GGA-PBEsol predicts that the (101̄0) face of Ti-Ru-Sn compound Ti₃Ru₂Sn₃ (P6̄2m) (12.6 Å thin film) has a surface energy of 1.84 J m-2. HSE gives a neutral Co antisite on the Nb site (CoNb) in Nb-Rh-Co-Ga compound NbRhCoGa (I4̄m2) (32-atom cell, μi = μi(pure element)) (remark: doubtful: it includes the strain energy of another functional's geometry) an E_form of 2.47 eV. PBEsol+SOC gives the (110) face of Fe-Pt-Pd compound Fe₃Pt₂Pd (P4/mmm) (7.6 Å thin film) a density of states within about 0.2 eV of the Fermi energy of 1.035 states/eV per atom, a maximum local spin moment of 3.078 μ_B and a largest absolute orbital contribution to an atom's magnetic moment of 0.118 μ_B. MS0 predicts that a sheet of HfSeTe (C2/m) (2 layers) (remark: doubtful: the gap is so narrow that the bands may be crossed or inverted) has a calculated band gap of 0.06 eV.